Calculated properties

TiN(100) (clean surface), reaction HexSH → C6H13S* + H* (by S-H scission, with the H going to the surface's N; HexSH = hexanethiol), surface cell area 1.16 nm² by r²SCAN+rVV10 -> d_H-N (new bond, product state) 1.05 angstrom